Formula & Functional & Remark & 0 K thermochemical limit for the reaction [eV] \\
\hline
gas-phase dissociative electron attachment e⁻ + GeCl3(NEtMe) → GeCl2(NEtMe) + Cl⁻ & r²SCAN-D4//ωB97X-D3(BJ) & not checked against measurements & 0.05 \\